Crystal	Space group	Case	Method	Remark	Result
the reaction Si3H8* → SiH3SiHSiH3* + H* on Si-terminated tetragonal WSi2(112) precovered with 9.6 Si per nm²	-	1.24 nm² cell	harmonic transition-state theory on optB88-vdW//rev-vdW-DF2	the same calculation in rev-vdW-DF2 missed its lab check on clean surfaces' barriers; the surface itself rearranges	log10 of the backward rate constant in s⁻¹ (300 °C, per site at unit coverages) 3.8
AlN(10-10) with all Al on-top sites singly occupied by OH and all N on-top sites by H	-	band of the Al-O stretch of O bonded to Al and Hf (mixed with the Hf-O stretch of O bonded to Al and Hf; one mode per cell) at the reacting site after the step O-H* + Hf(NMe2)4 → O-Hf(NMe2)3* + HNMe2, supercell cross-section 0.9 nm²	r²SCAN+rVV10	not checked against measurements; noisy force constants; the product may have lower forms	infrared intensity (per cell, field normal to the surface) 180 km/mol
HfZrO4	P-1	Sr on Zr's site, an ordered alloy	DD-RSH-CAM	-	transition level above valence band (+1/0) 1.57 eV; transition level below conduction band (+1/0) 4.96 eV; transition level above valence band (0/-2) 1.97 eV; transition level below conduction band (0/-2) 4.56 eV
amorphous Si2N2O with 1.7 NH2, 3.4 OH and 3.4 NH per nm²	-	O atom (in O2; bonded to O; accepting an H bond from N) of reacted O3 (split into O2 (on Si) and H2NO (with NH2 from the slab, with no bond to the surface)), coverage 0.85 per nm²	HSE06 ΔSCF on r²SCAN+rVV10 geometries	its lab check passed, but had no case like this; one small patch, and a learned potential made the glass; the surface is metastable, as it has a lower form; other products may be lower; less sure, as electrons probably drifted into a level that the hole pulls down	core-level O 1s binding energy (from the vacuum level of the adsorbate-free surface, calibrated to one measured line) 536.91 eV; core-level O 1s binding-energy shift (relative to the substrate's own line) 0.59 eV
In-Ga-O in the amorphous phase (In:Ga at. ratio 1:2)	-	Ga atom (bonded to 4 O at 1.84 to 1.93 Å), non-defective cell, melt-quench realization 8	r2SCAN meta-GGA	such values missed their lab check; a learned potential made the glass	quadrupole coupling C_Q of ⁷¹Ga 21.3 MHz; field-gradient asymmetry η 0.54
interstitial O near the interface of amorphous HfO2 on amorphous SiO2	-	6.0 Å into the amorphous HfO2 from interface 1, bonded to 2 O at charge +2, bonded to 3 Hf at charge -2	HSE06 hybrid DFT	one site in one model; a metastable level; includes a wider rearrangement of the stack; the defect moves or rebonds away from this site; not converged with the cell's size; its depth differs with its charge; this method missed its lab check; includes rebonding	mass-weighted displacement ΔQ between the charge states (0/-1) 24.1 amu^½ Å
clean Ir(111)	-	O atom (in C10H9Co2O4; bonded to C; O-C 1.17 Å; one of 2 alike) of reacted dicobalt hexacarbonyl tert-butylacetylene (split into C10H9Co2O4 (on Ir), 2 × CO (on Ir) and H (on Ir)), adsorbate coverage of 0.63 per nm²	PBEsol ΔSCF on r²SCAN+rVV10 geometries	its lab check passed, but had no case like this; other products may be lower	core-level O 1s binding energy (from the Fermi level, calibrated to one measured line) 531.01 eV
MoSe₂ (2H polytype, P63/mmc) containing 6.7×10²⁰ Re atoms per cm³ on 4.17% of its Mo lattice sites	-	non-SOC calculation, bulk layered phase, ordered array of charge-neutral dopants, undoped lattice constants from r2SCAN+rVV10	HSE06 on r²SCAN+rVV10 geometries	this method missed its lab check	computed change in the band gap on doping (between the host-like band edges) -0.001 eV
O on N's site with added H near the interface of Al2O3 on GaN(0001)	-	Al₂O₃/GaN interface 2, nitrogen-polar (000-1) orientation of the GaN, 6.2 Å into the GaN	HSE06 hybrid DFT	one site in one model; a metastable level; the passivant doesn't stay bonded at the defect; this method missed its lab check	transition level above valence band of GaN (+1/0) 1.13 eV
gas-phase insertion Mo((CH3)3CN)2Cl2 + SiF2 → Mo((CH3)3CN)2(SiClF2)Cl	-	-	ωB97X-D3(BJ)	-	reaction entropy at 298 K and 1 bar -178.1 J/(mol K); zero-point contribution to the reaction enthalpy 8.2 kJ/mol
Ga-Zn-O in the amorphous phase (Ga:Zn at. ratio 1:5)	-	O atom (bonded to 1 Ga and 3 Zn; 2.14 Å from the defect) at interstitial H (charge -1; as a hydroxyl; nearest metals Zn at 2.4 Å, Zn at 2.4 Å, Zn at 2.5 Å, Ga at 2.6 Å and Zn at 2.8 Å)	HSE06 on r²SCAN geometries	such values missed their lab check; a learned potential made the glass; metals trap two of the electrons, and in HSE06 such forms are almost never as stable as charge +1	quadrupole coupling C_Q of ¹⁷O 2.61 MHz
amorphous In-Ga-Zn oxide (In:Ga:Zn = 3:1:1)	-	O atom (bonded to 2 In and 2 Ga; 3.01 Å from the defect) at an O vacancy holding two H (charge +2; as one H on metal and a hydroxyl; the missing O was bonded to 2 In and 1 Ga; nearest metals Ga at 1.7 Å, In at 2.3 Å, In at 2.9 Å, In at 3.3 Å and Zn at 3.4 Å)	r2SCAN meta-GGA	such values missed their lab check; a learned potential made the glass; includes a lasting rearrangement of the glass	quadrupole coupling C_Q of ¹⁷O 4.60 MHz; field-gradient asymmetry η 0.35
GaAs	-	W replacing Ga (W_Ga), charge 0, spin 1/2, about D2d symmetry, nucleus: W with 4 As at 2.45 Å, part of the defect and with the most spin	HSE06 hybrid DFT	transition-metal guests' couplings missed their lab check; the ground state is unsure; much of the isotropic part may be the PAW potential's error; the PAW potential made test molecules' isotropic parts too large; the orbital term is left out, and may be large; the isotropic part lacks core polarization; in a test radical the isotropic part was over 25% off the all-electron value	isotropic ¹⁸³W hyperfine coupling a -51.3 MHz
α-cristobalite SiO2(101) with 4.9 single silanols per nm²	-	band of the Si-O stretch of OH bonded to Si (mixed with the bend of OH bonded to Si; motion of the slab's own bonds; the lower in wavenumber of 2 such; 2 modes per cell) at the reacting site before the step B-O-H* + Hf(NMe2)4 → B-O-Hf(NMe2)3* + HNMe2 (earlier: BCl3 binds at O-H and loses Cl as HCl, then H2O replaces the grafted group's Cl with OH, releasing HCl (twice)), 1.6 nm² cell	DFT (PBEsol)	not checked against measurements	infrared intensity (per cell, field normal to the surface) 130 km/mol
ZnTe	-	Si replacing Te (Si_Te), charge state -2, free-carrier scattering neglected	HSE06 (partly with r²SCAN force constants) + T-matrix and Boltzmann transport	the same calculation in r2SCAN missed its lab check on dopants that give free carriers; the defect's scattering is probably a little low; the change in the bonds probably reaches beyond the atoms calculated	lattice thermal conductivity at 300 K (1e17 defects/cm³) 17.9 W/(m K); lattice thermal conductivity at 300 K (1e18 defects/cm³) 17.9 W/(m K); lattice thermal conductivity at 300 K (1e19 defects/cm³) 17.2 W/(m K); lattice thermal conductivity at 300 K (1e20 defects/cm³) 13.5 W/(m K); lattice thermal conductivity at 300 K (1e21 defects/cm³) 6.26 W/(m K)
2-atom Fe cluster on bare NiSi(010) (Pnma setting, b the shortest axis)	-	lowest-energy configuration found, surface reaction allowed	r²SCAN+rVV10	this method missed its lab check; may include a change of the surface itself; it reacts with the surface, and a lower structure may well be missing; the thin slab distorts; the surface is metastable, as it has a lower form	binding energy per atom against isolated adatoms (positive if bound) 0.03 eV; energy per atom relative to the bulk metal 0.13 eV; binding energy per atom against free atoms (positive if bound) 4.76 eV
Ga-Zn-O in the amorphous phase (Ga:Zn at. ratio 5:1)	-	O atom (bonded to 3 Ga at 1.85 to 1.89 Å), non-defective cell, melt-quench realization 3	HSE06 on r²SCAN geometries	such values missed their lab check; a learned potential made the glass	quadrupole coupling C_Q of ¹⁷O 6.69 MHz
Ni₂Al₃	P-3m1, no. 164	vacancy-mediated migration of Na, Ni-site substitutional–vacancy pair, vacancy also on the Ni site	PBEsol on r²SCAN geometries	not checked against measurements; an upper bound; activation energies built on it missed their lab check	migration barrier (within the (001) plane) 2.46 eV; upper bound on the migration barrier (in all three dimensions) 3.28 eV; top of the highest hop in which the guest moves (above the lowest guest-vacancy pair) 1.72 eV
S on Si's site with added H near the interface of Si3N4 on Si(001)	-	3.3 Å into the Si from interface 1	r2SCAN meta-GGA	one site in one model; includes a wider rearrangement of the stack; not checked against measurements	binding energy (positive if bound) relative to a free H atom (charge 0 before and after) 3.13 eV; binding energy (positive if bound) relative to a free H atom (Fermi level at the CBM of Si) 3.14 eV
m-ZrO₂	-	Al–Cl complex (Al_Zr–Cl_O), charge -1, spin 1/2, on the O site with 3 Zr at a mean 2.09 Å, about C1 symmetry, nucleus: O with 4 Zr at 2.12 to 2.30 Å, 2.12 Å from the atom with the most spin	HSE06 hybrid DFT	-	principal ¹⁷O hyperfine value (smallest in size) 6.48 MHz; principal ¹⁷O hyperfine value (middle in size) 8.97 MHz; principal ¹⁷O hyperfine value (largest in size) -11.9 MHz; core-polarization part of the isotropic ¹⁷O hyperfine coupling 3.07 MHz
InGaZnO4	P2/m	Hf on In's site next to a vacancy of Ga, with its cations ordered, on the In site with 6 O neighbours at a mean 2.19 Å, net spin 0 μB at charge +2 and 1 μB at charge +1, in a metastable form at charge +2 and +1	HSE06 + one-dimensional multiphonon theory	the same atoms are lower as another defect; the spin is unsure; may be a broken-symmetry spin state; the carrier's state changes on the way, so the curve is extrapolated; the carrier changes its orbital on the way; from an extrapolated curve; other routes probably dominate; depends on where the coupling is taken; such values missed their lab check badly, and real capture can be far faster	direct multiphonon capture cross-section at 300 K (electron capture at charge +2) 1.6e-18 cm²; direct multiphonon capture cross-section at 150 K (electron capture at charge +2) 1.9e-19 cm²; direct multiphonon capture cross-section at 450 K (electron capture at charge +2) 6.1e-18 cm²; direct multiphonon capture coefficient at 300 K (electron capture at charge +2) 3.7e-11 cm³/s; activation energy of the capture cross-section near 300 K (electron capture at charge +2) 0.09 eV
Al–Sb bond oxidation in AlCl₂(H₂O)-SbH₂ (AlSb cluster model) by aqueous H₂O₂	-	1 M etchant, +3 explicit H2O, multi-step oxidation	PBE0-D3(BJ)/SMD//B3LYP-D4	this method missed its lab check; the change with temperature is unreliable; the metal has fewer neighbors than in many solids, so may react far more easily than its film; the metal may hold too few waters; ωB97M-V's barriers on metals are below measured ones	log10 of the Eyring rate per bond in s⁻¹ (80 °C, 1 mol/L of etchant) 6.9
Ga-Zn-O in the amorphous phase (Ga:Zn at. ratio 2:1)	-	O atom (neighbours Ga at 1.88 Å (which has 4 O), Ga at 1.93 Å (5 O), Zn at 1.94 Å (4 O)), quenched, defect-free, sample ID 6, 1 eV broadening applied, energy calibrant: measured ZnO peak	LAK with a full core hole on r²SCAN geometries	such values missed their lab check; a learned potential made the glass	onset of the O K-edge absorption (where the cross-section reaches 0.25 Mb) 532.31 eV; centroid of the O K-edge absorption (over 528 to 548 eV) 538.55 eV; peak energy of the O K-edge absorption (1st of 3 peaks) 534.0 eV; peak energy of the O K-edge absorption (2nd of 3 peaks) 536.7 eV; peak energy of the O K-edge absorption (3rd of 3 peaks) 540.2 eV
TS for the homogeneous vapor-phase exchange of ligands that converts TaBr₅ and SiH(CH₃)₃ into TaHBr₄ and SiBr(CH₃)₃	-	on the singlet surface	ωB97X-D3(BJ)	-	Si-Br distance (forming bond) 2.57 Å; Si-Br Mayer bond order (forming bond) 0.55